Calculated properties

At the LAK level, hexagonal CuIn3 (space group P6_3/mmc, no. 194) (remark: doubtful: it includes the strain energy of another functional's geometry) shows a formation energy of 0.17 eV per atom.
At the DFT-r2SCAN level, monoclinic CO2 (space group C2/m, no. 12) shows a formation energy of -0.82 eV per atom.
At the DFT-r2SCAN level, tetragonal MgCu2SnTe4 (space group I-42m, no. 121) shows a formation energy of -0.39 eV per atom.
According to DFT-PBEsol, tetragonal YVSe4 (space group I4_1/a, no. 88) has a formation energy of -0.91 eV per atom.